Simulation summary

1. initially bare Si(100), with buckled dimers (p(2×2)), after adding 13.5 F per nm², one impact of a neutral 25 eV Xe atom, incident along the normal, aimed at a point 0.1 Å from the highest Si atom, on a line that passes 1.30 Å from F 0.8 Å above the top and 1.50 Å from F 0.6 Å above the top, slab at 0 K: RPBE on r²SCAN geometries (remark: not checked against measurements; the slab is thin for this impact; one trajectory, not a mean) E$_{final}$ − E$_{initial}$ (relaxed slab + outgoing species at rest vs. untouched slab + free projectile) 5.41 eV
2. amorphous SiO2 with 1.4 free OH per nm², one impact of a neutral 50 eV Ar atom, incident at 75° from the normal, on a line that passes 1.09 Å from O 0.7 Å below the top and 0.87 Å from Si 1.7 Å below the top, slab at 0 K: r2SCAN meta-GGA (remark: not checked against measurements; one trajectory, not a mean; a learned potential made the glass) E$_{final}$ − E$_{initial}$ (relaxed slab + outgoing species at rest vs. untouched slab + free projectile) 2.28 eV